Computed values

crystal, symmetry, method, result
monoclinic sulfur hexafluoride, -, HSE, theoretical least direct gap 9.24 eV
AgCu2(O2)(SO4)2, P-1, "r2SCAN+U, harmonic", mean phonon frequency by r2SCAN+U 450 cm⁻¹; zero-point energy by r2SCAN+U 83.6 meV per atom; top of the phonon spectrum by r2SCAN+U 1238 cm⁻¹; harmonic heat capacity per volume at 298 K by r2SCAN+U 2.318 MJ/(m³·K)
MgFeGe2O6, C2/c, r2SCAN+U, formation energy -2.11 eV per atom
PdSeO4 (palladium selenate), C2/c, r²SCAN, lattice thermal conductivity along a at 300 K by the Boltzmann equation in r2SCAN 6.48 W/(m K); lattice thermal conductivity along b at 300 K by the Boltzmann equation in r2SCAN 1.99 W/(m K); lattice thermal conductivity along c at 300 K by the Boltzmann equation in r2SCAN 6.67 W/(m K); free path beyond which half of the heat is carried at 300 K by the Boltzmann equation in r2SCAN 23.7 nm; mean lattice thermal conductivity with one isotope of each element at 300 K by the Boltzmann equation in r2SCAN 4.99 W/(m K); share of the heat-carrying phonons' scattering that is by four-phonon collisions at 300 K by the Boltzmann equation in r2SCAN 32.7 %